DFT results

At the evGW0@r²SCAN level, YAuSe$_{2}$ in #166 (cell parameters taken from YAuS$_{2}$) shows a calculated band gap E$_{g}$ of 2.4 eV.
Experiment gives SrO (Fm-3m) a band gap of 5.8 eV. At the HSE06 hybrid DFT level, SrO in #186 shows a calculated band gap E$_{g}$ of 3.9 eV.
At the DFT (PBEsol) level, NaLaIn2Br6 in R3 shows an average volume per atom of 36 Å³ per atom.
At the r2SCAN meta-GGA level, BaSrZnP2 in Cmc21 shows a ΔH$_{f}$ of -1.1 eV per atom.
At the r²SCAN-L level, W$_{3}$Mn in #65 shows a net spin moment of 0.4 Bohr magnetons per atom.
At the HSE06 hybrid DFT level, Zn$_{5}$SSe$_{2}$Te$_{2}$ in #160 shows an average volume per atom of 20 Å³ per atom.
At the optB88-vdW level, W$_{2}$Se$_{3}$Te in #156 shows a frequency of the lowest Γ-point optical mode (negative values denote imaginary frequencies) of 22.43 cm^-1.
According to HSE06 hybrid DFT, LaPt$_{2}$Ga in #166 has a density of states within about 0.2 eV of the Fermi energy of 0.445 states/eV per atom and a mean carrier speed at the Fermi energy of 6.762 10⁵ m/s.
At the SG4 level, AuCuBr6 in R-3 shows a frequency of the lowest Γ-point optical mode (negative values denote imaginary frequencies) of 36.57 cm^-1.
At the r2SCAN meta-GGA level, CsZn2BO3Cl2 in No. 155 (remark: without LO-TO splitting) shows an ω$_{max}$(Γ) of 1255 cm^-1.
According to HSE06+D3(BJ), ZnGa$_{2}$Te$_{4}$ in #166 has a ΔH$_{f}$ of -0.3 eV per atom.
At the SevenNet-0 (machine-learned potential) level, TaRu5Si4 in P4/mmm (+0.75% biaxial strain in the (110) plane) shows a frequency of the lowest Γ-point optical mode (negative values denote imaginary frequencies) of 44.98 cm^-1.
According to HSE06 hybrid DFT, Ta$_{2}$Hf$_{2}$GeSi in #99 (remark: without LO-TO splitting) has an ω$_{max}$(Γ) of 397 cm^-1.
According to PET-MAD-S 1.6 (machine-learned potential), MgCd$_{5}$S$_{4}$Te$_{2}$ in #1 has a G$_{Hill}$ of 15.58 GPa, a VRH-averaged elastic modulus E of 42.39 GPa, an isotropic Poisson ratio (VRH) of 0.361, a longitudinal sound velocity v$_{l}$ (polycrystalline) of 3.852 km/s, a S-wave velocity of the polycrystalline material of 1.798 km/s and an elastic-constant Debye temperature T$_{D}$ of 198.8 K.
According to AM05, KBaSb in #216 has a conduction-band effective mass of 0.23 m₀.
At the r2SCAN meta-GGA level, H$_{4}$PbNCl$_{3}$ in #146 shows a frequency of the lowest Γ-point optical mode (negative values denote imaginary frequencies) of 59.68 cm^-1, an average ε$_{∞}$ of 3.275, a n$_{avg}$ (long-wavelength limit, mean over directions) of 1.810 and a Δn (n$_{e}$ − n$_{o}$) of 0.075.
At the SOGGA level, TiMoCN in #99 shows a ΔH$_{f}$ of -0.8 eV per atom.
According to DFT (PBEsol), BaPdAgZn in #160 has an elastic-constant Debye temperature T$_{D}$ of 198.1 K.
According to EAM (force field), Au$_{3}$Cu in #139 (+1.2% biaxial strain parallel to (100)) has an elastic strain energy of 0.578 meV atom⁻¹ and an average in-plane stress (tensile positive) of 0.491 GPa.
According to r2SCAN meta-GGA, Na$_{2}$Pd$_{3}$O$_{4}$ in #71 has a ΔH$_{f}$ of -1.0 eV per atom.
At the HSE06 hybrid DFT level, LiYSSe in #160 shows a calculated min. direct gap of 3.791 eV.
At the MACE-MPA-0 (machine-learned potential) level, Ir$_{2}$CdGa in #123 (remark: doubtful: it relaxed to a cell whose proportions differ from the given one's by over 8%) shows an elastic tensor component C$_{44}$ of 81.71 GPa, an isotropic Poisson ratio (VRH) of 0.331, a longitudinal sound velocity v$_{l}$ (polycrystalline) of 4.091 km/s, a S-wave velocity of the polycrystalline material of 2.055 km/s and an elastic-constant Debye temperature T$_{D}$ of 274.3 K.
At the PET-OMAD-S (machine-learned potential) level, Mg$_{3}$GaN in #221 (remark: without LO-TO splitting) shows an ω$_{max}$(Γ) of 482 cm^-1.
According to HSE06+D3(BJ), ZrSe$_{3}$ in #11 (+1% [010] uniaxial strain) has a frequency of the lowest Γ-point optical mode (negative values denote imaginary frequencies) of 49.53 cm^-1.
According to HSE06+BSE, BaGaBO$_{3}$F$_{2}$ in #176 (cell parameters taken from BaAlBO$_{3}$F$_{2}$) has an electron–hole binding energy of the lowest direct excitonic state of 0.970 eV and a RI at 589 nm (incl. excitons) of 1.767.
At the DFT-LDA level, Pb2SeBr2 in R-3m shows a calculated min. direct gap of 1.110 eV.
According to MACE-MPA-0 (machine-learned potential), RhHf in Pm-3m (remark: without LO-TO splitting) has an ω$_{max}$(Γ) of 107 cm^-1.
At the r2SCAN meta-GGA level, Ga$_{5}$PAsSb$_{3}$ in #160 (+0.5% [11$\bar{2}$0] uniaxial strain) shows a calculated band gap E$_{g}$ of 0.0 eV.
According to DFT (PBEsol), Ca$_{2}$V$_{2}$O$_{7}$ in #12 has an average volume per atom of 15 Å³ per atom.
At the HSE06 hybrid DFT level, ZnCd$_{4}$S$_{2}$Se$_{3}$ in #160 (+1% biaxial strain parallel to (0001)) shows a calculated min. direct gap of 1.551 eV, an elastic strain energy of 1.513 meV atom⁻¹ and an average in-plane stress (tensile positive) of 0.911 GPa.
According to vdW-DF-cx, Ba$_{2}$Cu$_{2}$SSe$_{2}$ in #12 has an average volume per atom of 24 Å³ per atom.
According to DFT (PBEsol), Ag$_{2}$HgGeS$_{3}$Te in #8 has an average volume per atom of 24 Å³ per atom.